At the ωB97M-V/SMD//B3LYP-D4 level, Ta–O scission by 2 HF(aq) in the TaO(OH)₂-OTaO(OH)₂ cluster representing Ta₂O₅ (3 further explicit waters, etchant at 1 mol/L, its parts already together, a path on which the metal first binds the new group) (remark: this method missed its lab check; includes the metal's uptake of water; the metal may hold too few waters; forms with a further bridge, which can be much lower, were left out) shows an electronic energy of the pre-reaction complex with respect to the separated reactants of -154.8 kJ mol⁻¹, an electronic energy change from the isolated reactants to the first TS (tantalum–fluorine bond formation and hydrogen transfer) of -138.0 kJ mol⁻¹, a first-intermediate electronic energy (after the metal binds a new group other than water, before bond cleavage) referenced to the reactants at infinite separation of -205.7 kJ mol⁻¹, an electronic energy of TS2 (Ta–F bond formation) relative to separated reactants of -174.3 kJ mol⁻¹, an electronic energy ΔE of intermediate 2 measured from the isolated reactants, with the bond retained and a new non-aqua ligand on the metal of -185.9 kJ mol⁻¹ and a ΔE_elec of the third TS (2 H transfers) relative to the isolated reactants of -184.7 kJ mol⁻¹.
At the ωB97M-V/SMD//B3LYP-D4 level, the aqueous reaction of the OH⁻ ion with ZrF₃-NHZr(OH)₃ (a model cluster for the oxidised surface of zirconium nitride) that breaks the Zr–N bond (3 further explicit waters, etchant at 1 mol/L, hydrolysis) (remark: this method missed its lab check; the metal has fewer neighbors than in many solids, so may react far more easily than its film; the metal may hold too few waters; ωB97M-V's barriers on metals are below measured ones; forms with a further bridge, which can be much lower, were left out) shows a maximum Gibbs energy rise from the reactants or any minimum to a later transition state at 25 °C of 44.2 kJ mol⁻¹ and a log10(k_Eyring/s⁻¹) per bond at 25 °C with 1 mol/L etchant of 5.0.
According to r²SCAN+rVV10//rev-vdW-DF2, the reaction SiClOCH3* → CH3O* + SiCl* on Si-terminated TaSi2(10-12) (remark: not checked against measurements) has an energy of reaction with all species adsorbed separately of -0.56 eV.
At the RPBE level, ruthenium-site scandium in B2 AlRu (Pm3̄m) (remark: not checked against measurements) shows a diagonal component of the isotropic elastic dipole tensor, P11 = P22 = P33 (positive for lattice expansion) of 11.1 eV.
According to r²SCAN+rVV10 on rescaled PBEsol geometries, the (011̄6) face of Ti (P6₃/mmc) (unreconstructed, vicinal to (0001)) (remark: not checked against measurements; run without spin, though a magnetic state lies lower) has a WF of 4.0 eV. Experimentally, Ti (hcp, P63/mmc) has a work function of 4.17 eV (298.15 K).
According to DFT (r2SCAN), Si on Re's site in Re (P63/mmc) has a Si Bader charge of -0.03 e, a Si magnetic moment of 0.0 μB, a relaxation volume ΔV_rel of -1.7 Å3 and a nearest Si–Re separation of 2.74 Å.
According to PBEsol on HSE06 geometries, a vacancy–oxygen defect pair (Vac_{N}–O_{N}) in sinoite (N₂OSi₂) (charge +1, spin 1/2, about C1 symmetry, nucleus: O with 2 Si at 1.61 to 1.64 Å, 1.61 Å from the atom with the most spin) (remark: this charge is never the stable one) has a Fermi contact hyperfine coupling a_iso of ¹⁷O of -32.7 MHz, an A_dip(¹⁷O) (A∥ = A_iso + 2A_dip) of -11.3 MHz, a ¹⁷O CQ of -4.60 MHz and a Voronoi spin population of the atom of 0.071 electrons.
According to PBE0-D3(BJ)//ωB97X-D3(BJ), the splitting of a free SF₃Br molecule into neutral SF₃ and Br fragments (remark: not checked against measurements) has an energy required to break the bond at T = 0 K of 1.79 eV.
According to HISS, a boron vacancy defect in cubic AsB (net spin 2 μB at charge -1 and 1 μB at charge -2) (remark: the spin is unsure; the carrier changes its orbital on the way; from an extrapolated curve; such barriers missed their lab check, and real ones can be far lower) has a classical activation energy for electron capture at charge -1, from the CC diagram of 0.82 eV.
At the HSE06-D3(BJ)//r²SCAN+rVV10 level, the reaction In(acac)* + F* + Sn(acac)2(g) → In(acac)2* + SnF(acac)(g) at a top In atom (originally bonded to 3 O and 3 F) on bixbyite-structure In₂O₃(111) fluorinated to 3.4 F per nm² (1.78 nm² cell) (remark: not checked against measurements; a state may be metastable) shows an energy of reaction for ligand uptake of -0.14 eV.
At the rev-vdW-DF2 level, acetylacetone (enol) adsorbed on bare Ta(110) (coverage 0.81 per nm², intact) shows a shortest bond from adsorbate O to surface Ta of 2.14 Å.
At the hybrid DFT (HSE06) level, tungsten-site iridium in tungstenite (S₂W) (P6₃/mmc) shows a highest stable defect charge state of 1 e and a minimum stable charge state of -1 e.